{"formula": "CH2CCHCCH2* → CH2CCHCCH* + H* on Ni/Si-terminated NiSi(111)", "xc": "harmonic transition-state theory on optB88-vdW//rev-vdW-DF2", "remark": "the same calculation in rev-vdW-DF2 missed its lab check on barriers; the surface itself rearranges", "decadic logarithm of the forward rate coefficient in s⁻¹ at 200 °C": 0.3, "decadic logarithm of the forward rate coefficient in s⁻¹ at 300 °C": 2.5, "decadic logarithm of the forward rate coefficient in s⁻¹ at 400 °C": 4.1, "common logarithm of the rate constant of the back reaction in s⁻¹ per site, at 300 °C and unit coverages": -0.8}
{"formula": "splitting of chemisorbed SiClOCH3 into adsorbed SiOCH3 and a chlorine adatom on Si-terminated NbSi2(10-12)", "xc": "harmonic transition-state theory on optB88-vdW//rev-vdW-DF2", "remark": "the same calculation in rev-vdW-DF2 missed its lab check on barriers", "decadic logarithm of the forward rate coefficient in s⁻¹ at 200 °C": 7.9, "decadic logarithm of the forward rate coefficient in s⁻¹ at 300 °C": 8.9, "decadic logarithm of the forward rate coefficient in s⁻¹ at 400 °C": 9.5, "common logarithm of the rate constant of the back reaction in s⁻¹ per site, at 300 °C and unit coverages": 3.9}
{"formula": "reaction cyclo[CCCHCHCH]* → CCHCHCHC* on Mo(110) precovered with 10.7 O per nm²", "case": "1.12 nm² cell", "xc": "harmonic transition-state theory on RPBE//rev-vdW-DF2", "remark": "the layer has a lower arrangement that the search missed; the barrier may be far too high, as the path may not begin at the reactant's lowest pose; the layer rearranges into a higher form than its reference, and a lower one may exist", "decadic logarithm of the forward rate coefficient in s⁻¹ at 200 °C": 0.2, "decadic logarithm of the forward rate coefficient in s⁻¹ at 300 °C": 2.5, "decadic logarithm of the forward rate coefficient in s⁻¹ at 400 °C": 4.1}
{"formula": "the reaction SiHN(C(CH3)(NCH3))(CH3)* → SiN(C(CH3)(NCH3))(CH3)* + H* on Ru/Si-terminated CsCl-type RuSi(110)", "xc": "harmonic transition-state theory on rev-vdW-DF2", "remark": "this method missed its lab check on barriers", "decadic logarithm of the forward rate coefficient in s⁻¹ at 200 °C": -1.2, "decadic logarithm of the forward rate coefficient in s⁻¹ at 300 °C": 1.0, "decadic logarithm of the forward rate coefficient in s⁻¹ at 400 °C": 2.6, "common logarithm of the rate constant of the back reaction in s⁻¹ per site, at 300 °C and unit coverages": 3.2}